First-principles data

formula & symmetry & theory & result \\
\hline
AuSiF6 & P-1 & r²SCAN+rVV10 & mean phonon frequency ⟨ω⟩ for Au atoms 104 cm-1; mean phonon frequency ⟨ω⟩ for Si atoms 547 cm-1; mean phonon frequency ⟨ω⟩ for F atoms 361 cm-1 \\
Cu3Al & Pmmn & DFT-r2SCAN & mean phonon frequency ⟨ω⟩ for Cu atoms 164 cm-1; mean phonon frequency ⟨ω⟩ for Al atoms 273 cm-1 \\
LaMn2Ge2 & I4/mmm & DFT-r2SCAN & mean phonon frequency ⟨ω⟩ for La atoms 105 cm-1; mean phonon frequency ⟨ω⟩ for Mn atoms 174 cm-1; mean phonon frequency ⟨ω⟩ for Ge atoms 162 cm-1 \\
orthorhombic MnFeB$_2$ & Amm2 & DFT-r2SCAN & mean phonon frequency ⟨ω⟩ for Mn atoms 268 cm-1; mean phonon frequency ⟨ω⟩ for Fe atoms 254 cm-1; mean phonon frequency ⟨ω⟩ for B atoms 588 cm-1 \\
rhombohedral Nb$_7$Co$_6$ & R$\bar{3}$m & DFT-r2SCAN & mean phonon frequency ⟨ω⟩ for Nb atoms 163 cm-1; mean phonon frequency ⟨ω⟩ for Co atoms 202 cm-1 \\
monoclinic AgAlP$_2$Se$_6$ & C2 & r²SCAN+rVV10 & mean phonon frequency ⟨ω⟩ for Ag atoms 55 cm-1; mean phonon frequency ⟨ω⟩ for Al atoms 248 cm-1; mean phonon frequency ⟨ω⟩ for P atoms 372 cm-1; mean phonon frequency ⟨ω⟩ for Se atoms 141 cm-1 \\
monoclinic SrFeP$_2$O$_7$ & P2$_1$/c & r²SCAN+U & mean phonon frequency ⟨ω⟩ for Sr atoms 129 cm-1; mean phonon frequency ⟨ω⟩ for Fe atoms 199 cm-1; mean phonon frequency ⟨ω⟩ for P atoms 642 cm-1; mean phonon frequency ⟨ω⟩ for O atoms 514 cm-1 \\
tetragonal MgZnO$_2$ & I$\bar{4}$2d & DFT-r2SCAN & mean phonon frequency ⟨ω⟩ for Mg atoms 362 cm-1; mean phonon frequency ⟨ω⟩ for Zn atoms 185 cm-1; mean phonon frequency ⟨ω⟩ for O atoms 453 cm-1 \\
hexagonal octalithium silicate & P6$_3$cm & DFT-r2SCAN & mean phonon frequency ⟨ω⟩ for Li atoms 453 cm-1; mean phonon frequency ⟨ω⟩ for Si atoms 588 cm-1; mean phonon frequency ⟨ω⟩ for O atoms 448 cm-1 \\
orthorhombic Gd$_3$RuO$_7$ & Cmc2$_1$ & DFT-r2SCAN & mean phonon frequency ⟨ω⟩ for Gd atoms 130 cm-1; mean phonon frequency ⟨ω⟩ for Ru atoms 265 cm-1; mean phonon frequency ⟨ω⟩ for O atoms 405 cm-1 \\
monoclinic Cr$_3$Te$_4$ & - & r²SCAN+rVV10 & mean phonon frequency ⟨ω⟩ for Cr atoms 178 cm-1; mean phonon frequency ⟨ω⟩ for Te atoms 108 cm-1 \\
Ca4MnF10 & R-3m & r²SCAN+U & mean phonon frequency ⟨ω⟩ for Ca atoms 234 cm-1; mean phonon frequency ⟨ω⟩ for Mn atoms 165 cm-1; mean phonon frequency ⟨ω⟩ for F atoms 272 cm-1 \\
orthorhombic tungsten trioxide & P2$_1$2$_1$2$_1$ & DFT-r2SCAN & mean phonon frequency ⟨ω⟩ for W atoms 204 cm-1; mean phonon frequency ⟨ω⟩ for O atoms 472 cm-1 \\
hexagonal Rb$_3$V$_2$Br$_9$ & P6$_3$/mmc & r²SCAN+U+rVV10 & mean phonon frequency ⟨ω⟩ for Rb atoms 55 cm-1; mean phonon frequency ⟨ω⟩ for V atoms 220 cm-1; mean phonon frequency ⟨ω⟩ for Br atoms 101 cm-1 \\
Zn2CoWO6 & R3 & r²SCAN+U & mean phonon frequency ⟨ω⟩ for Zn atoms 170 cm-1; mean phonon frequency ⟨ω⟩ for Co atoms 202 cm-1; mean phonon frequency ⟨ω⟩ for W atoms 184 cm-1; mean phonon frequency ⟨ω⟩ for O atoms 445 cm-1 \\
Cs2PoI6 & Fm-3m & r²SCAN+rVV10 & mean phonon frequency ⟨ω⟩ for Cs atoms 38 cm-1; mean phonon frequency ⟨ω⟩ for Po atoms 96 cm-1; mean phonon frequency ⟨ω⟩ for I atoms 64 cm-1 \\